Formula	Symmetry	Case	Functional	Result
FeCoB2(010) slab	#26	7.8 Å slab	PBEsol	mean distance to the nearest neighbour 1.912 Å; distance between the film's outermost nuclei 6.774 Å; shortest distance between two atoms 1.700 Å
Bi2ScSbSe2Te4	#6	sheet, 1-layer	PBE+D3(BJ)	mean distance to the nearest neighbour 2.890 Å; height between the outermost atoms 7.284 Å; lattice constant a 4.168 Å; lattice constant b 7.288 Å
ordered Hf0.5Zr0.5O2(010) slab	#65	10.4 Å slab	PBE	mean distance to the nearest neighbour 2.037 Å; distance between the film's outermost nuclei 9.529 Å; shortest distance between two atoms 1.987 Å
CoNi2Si6(100) slab	#139	7.6 Å slab	PBEsol	mean distance to the nearest neighbour 2.301 Å; distance between the film's outermost nuclei 5.789 Å; shortest distance between two atoms 2.256 Å